Calculated properties

ωB97M-V//ωB97X-D3(BJ) gives the gas-phase dissociation GeMeBr⁺ → GeBr + CH3⁺ (remark: not checked against measurements) a dissociation energy at 0 K of 3.76 eV. r2SCAN-D4//ωB97X-D3(BJ) predicts that the gas-phase dissociative ionization e⁻ + WMe4 → WMe3⁺ + CH3 + 2 e⁻ (remark: not checked against measurements; a ground state's spin is unsure) has a thermochemical threshold energy at 0 K of 9.71 eV. harmonic transition-state theory on r2SCAN+rVV10//rev-vdW-DF2 gives the reaction TiCpCl3* → TiCpCl2* + Cl* on Al-terminated γ-TiAl(110) (remark: the same calculation in rev-vdW-DF2 missed its lab check on barriers; the energy of spin polarization is rev-vdW-DF2's; only an estimate, as no saddle converged; the slab's lower magnetic state isn't used) a log10 of the forward rate constant in s⁻¹ (200 °C) of 9.8, a log10 of the forward rate constant in s⁻¹ (300 °C) of 10.1, a log10 of the forward rate constant in s⁻¹ (400 °C) of 10.3, a log10 of the backward rate constant in s⁻¹ (300 °C, per site at unit coverages) of 3.0 and a log10 of the reaction probability per collision from the gas (300 °C) of -0.1. ωB97X-D3(BJ) gives gaseous AlCl2(hfac)⁻ (doublet, anion of: dichloro(hexafluoroacetylacetonato)aluminium) a Hirshfeld charge on the Al atom of 0.50 e, a Hirshfeld charge on each Cl atom of -0.31 e, a Hirshfeld charge on the hexafluoroacetylacetonato ligand of -0.89 e, a Hirshfeld spin population on the Al atom of 0.02, a Hirshfeld spin population on each Cl atom of 0.00 and a Hirshfeld spin population on the hexafluoroacetylacetonato ligand of 0.98. rev-vdW-DF2//r2SCAN+rVV10 gives the reaction O-H* + CoCp2 → O-Co(C5H5)* + CpH (CoCp2 = bis(cyclopentadienyl)cobalt) at a full inhibitor layer of (dimethylamino)trimethylsilane (bound by SiMe3(NMe2) + H* → SiC3H9* + C2H7N; 0.7 per nm²) on methylated a-SiO2 slab modeling SiOCH, bearing 2.8 Si-CH3 groups and 1.4 OH groups per nm² (1.45 nm² supercell) (remark: not checked against measurements; one patch of a glass that a learned potential made; the slab may have a lower form) a transition-state energy (relative to the separated reactants) of 1.16 eV, an activation barrier (from the adsorbed state) of 1.71 eV, a shift of the transition-state energy by the inhibitor (inhibited less uninhibited surface, each at its best site) of 0.57 eV, a reaction energy (from the separated reactants to the adsorbed products) of 0.34 eV and a reaction energy (from the separated reactants to the separated products) of 1.55 eV. PBEsol on r2SCAN geometries predicts that glide by [001] on the (010) slip plane of SnO2 (tin dioxide) [P4_2/mnm] (slip between atomic layers separated by 0.92 Å) (remark: not checked against measurements) has a unstable stacking fault energy (also relaxed sideways) of 2414 mJ/m². RPBE on r2SCAN geometries gives Hf diffusing by the vacancy mechanism in NiAl (nickel monoaluminide) [Pm-3m] (substitutional on the Al site, paired with V_Al) (remark: the same calculation in r2SCAN missed its lab check; an upper bound) an activation energy of diffusion at a fixed vacancy concentration of 1.46 eV. r²SCAN predicts that an In atom (with a share of the trapped electrons; neighbours O at 2.09, 2.18, 2.24, 2.33 and 2.39 Å; nearest metal Ga at 2.59 Å; 1.96 Å from the defect) at an O vacancy (charge 0; the missing O was bonded to 1 In, 1 Ga and 1 Zn; nearest metals Ga at 1.6 Å, Zn at 1.8 Å, In at 2.0 Å, Zn at 3.4 Å and Ga at 3.5 Å) in non-crystalline In–Ga–Zn oxide with [In]:[Ga]:[Zn] = 1:2:1 (remark: not checked against measurements; a learned potential made the glass; with the core hole its sign may differ) has an initial-state In 1s binding-energy shift (relative to its element's mean in the defect-free film) of 0.37 eV and an initial-state In 1s binding-energy shift (relative to the same atom without the defect) of 0.43 eV. r²SCAN predicts that the Σ53 (6-41)[11-2] symmetric tilt grain boundary in rock-salt TiN has a shortest N-N distance of 2.64 Å, a shortest N-Ti distance of 1.91 Å and a shortest Ti-Ti distance of 2.74 Å. r2SCAN ΔSCF on r2SCAN+rVV10 geometries predicts that an In atom (bonded to 3 C) of gaseous trimethylindium (InMe3) (isolated, in vacuum) (remark: its lab check passed, but lacked some of these elements; its calibration, in a metal, may not carry over) has a core-level In 3d5/2 binding energy (from the vacuum level, calibrated to one measured line) of 450.49 eV. r²SCAN predicts that an In atom (bonded to 6 O at 2.10 to 2.42 Å) in low-density amorphous structure of InGaZnO4 at 4.75 grams per cubic centimetre (defect-free quenched configuration #1) (remark: such values missed their lab check, which had only other elements; a learned potential made the glass) has a quadrupole coupling C_Q of ¹¹⁵In of 189 MHz and a field-gradient asymmetry η of 0.62. PBE0-D3(BJ)/SMD//B3LYP-D4 predicts that the aqueous reaction in which water, with the help of ethane-1,2-diamine, splits the Si–C bond of Si(OSiH3)3–CH3 (a cluster model of a low-dielectric-constant organosilicate) (associative pathway, 3 additional explicit waters, etchant concentration 1 mol/L) (remark: this method missed its lab check) has a Gibbs energy of the reactant complex relative to the separated reactants (25 °C) of 27.9 kJ/mol, a Gibbs energy of the first transition state relative to the separated reactants (Si-O forms and H transfer, 25 °C) of 75.2 kJ/mol, a Gibbs energy of the intermediate relative to the separated reactants (adduct, 25 °C) of 55.0 kJ/mol, a Gibbs energy of the second transition state relative to the separated reactants (Si-C breaks and H transfer, 25 °C) of 153.7 kJ/mol and a Gibbs energy of the product complex relative to the separated reactants (25 °C) of -72.2 kJ/mol. PBEsol + Landauer transport gives the fcc Rh Σ3(112)[1-10] symmetric tilt GB with O solute (at interstitial sites, 5.65 atoms nm⁻² of solute) (remark: the same calculation in r2SCAN missed its lab check on pure metals' clean boundaries; the solute changed the boundary's structure; the functionals differ widely on the added resistance; may not be converged) a specific resistance added to the clean boundary's of 0.048 fΩ m², a specific resistance of 0.434 fΩ m², a mean electron reflection probability of 49.9 % and a Landauer conductance per area of 1.151 ×10¹⁵ S/m². DD-RSH-CAM gives an Al interstitial defect in α-tin monoxide (remark: this charge state isn't settled) a distance from the Al atom to its nearest neighbour, O (charge +1) of 1.85 Å. ωB97X-D3(BJ) predicts that gaseous i-C3F7OCH3 (name: heptafluoroisopropyl methyl ether) has a C-H bond length of 1.099 Å, a shortest C-O bond length of 1.358 Å, a longest C-O bond length of 1.436 Å, a shortest C-F bond length of 1.340 Å, a longest C-F bond length of 1.376 Å and a C-C bond length of 1.562 Å. r2SCAN+rVV10 gives a Pca2_1 HfO2 (011) slab in vacuum (8 cation layers) (polar axis: c, adsorbed HCl: 1 per face, cell area: 37 Å²) (remark: not checked against measurements; includes the effect of the field from its faces' net charge; it may have no barrier to the lower form; only metastable) an excess energy per surface area (mean of both faces, relative to the crystal and free HCl at 0 K) of 1.058 J/m², an energy relative to the bulk monoclinic (P21/c) phase and free HCl at 0 K of 351.2 meV per cation and an energy above the lowest structure found for this film of 31 meV per cation. ωB97X-D3(BJ) predicts that the abstraction RhH(CO)4(g) + H(g) → Rh(CO)4(g) + H2(g) has a Hirshfeld charge on the Rh in the first product of 0.12 e, a H-H distance (new bond in the second product) of 0.76 Å and a H-H Mayer bond order (new bond in the second product) of 1.00. HSE06 ΔSCF predicts that the mean line of the regular Si atoms inside the 4H-SiC in a stack of nitrided SiO2 layer on the basal faces of 4H-SiC (remark: one small model of the interface) has a core-level Si 2p binding energy (from the valence band maximum of 4H-SiC, calibrated to one measured line) of 99.23 eV. scalar-relativistic ωB97M-V predicts that an isolated system of one neutral copper atom and one neutral indium atom (energies in the center-of-mass system, classical scattering by the repulsive branch of the lowest state identified) (remark: not checked against measurements) has a momentum-transfer cross section (at 100 eV) of 4.39 Å², a momentum-transfer cross section (at 300 eV) of 2.79 Å², a momentum-transfer cross section (at 1000 eV) of 1.50 Å² and a momentum-transfer cross section (at 3000 eV) of 0.803 Å². r2SCAN+rVV10 predicts that Pca2₁ Hf0.5Zr0.5O2 with 6.25% Sr on cation sites, compensated by vacancies on 3.12% of O sites (stress-free, single Hf15Zr15Sr2O62 special quasirandom structure, collective polarization reversal through the Pbcm intermediate with oxygen crossing the cation planes) has a volume per cation site (at the transition state) of 33.45 Å³ and a calculated band gap (at the transition state) of 3.96 eV. HSE predicts that wurtzite Al0.75Sc0.25N alloyed with Zn at 4.17% of the metal sites and O at 4.17% of the non-metal sites (fully relaxed, single Al34Sc12Zn2N46O2 SQS, single domain) (remark: not checked against measurements) has a piezoelectric constant e33 of 2.27 C/m², a piezoelectric constant e31 of -0.69 C/m², a piezoelectric constant e15 of -0.28 C/m² and a piezoelectric constant e31,f of a clamped film of -1.88 C/m². LDA on PBEsol geometries gives a random distribution of Si on the Ni sublattice of NiSi2 (nickel disilicide) [Fm-3m] (5.8 defects per 100 lattice sites, i.e. 17% of the Ni sublattice) (remark: a cell changed shape, which a film might not allow) a density of states at the Fermi level of 0.31 states/(eV atom). r2SCAN+rVV10 gives hexafluoroacetylacetone (enol) adsorbed on Si(100)-(2×1), with one OH and one H on each dimer, and every OH on the same side of the row (non-dissociative adsorption, θ = 0.85 nm⁻²) (remark: at best metastable, as a reacted form is lower in r2SCAN+rVV10) a deformation energy of the surface of 0.05 eV, a deformation energy of the adsorbate of 0.03 eV, an interaction energy of the deformed adsorbate and surface of -0.74 eV and a nonlocal dispersion term of the adsorption energy of -0.32 eV. ωB97M-V/SMD//B3LYP-D4 predicts that the aqueous-phase oxidation of Ga(OH)2(H2O)-AsH2 (a cluster representing GaAs) at the Ga-As bond by the HO2⁻ ion (stepwise oxidation mechanism, 3 additional explicit waters, etchant concentration 1 mol/L) (remark: this method missed its lab check; leaves out a competing branch in which the oxidant splits; B3LYP-D4 and ωB97M-V disagree, so the saddle may be misplaced; probably too high, as this functional overestimates saddles with a long O-O bond; the metal has fewer neighbors than in many solids, so may react far more easily than its film; the metal may hold too few waters; ωB97M-V's barriers on metals are below measured ones) has a gas-phase electronic part of the Gibbs energy barrier at 25 °C of 135.0 kJ/mol, a continuum solvation part of the Gibbs energy barrier at 25 °C of -19.3 kJ/mol, a zero-point part of the Gibbs energy barrier at 25 °C of -11.1 kJ/mol, a thermal enthalpy part of the Gibbs energy barrier at 25 °C of 2.8 kJ/mol and an entropic (-TΔS) part of the Gibbs energy barrier at 25 °C of -5.8 kJ/mol.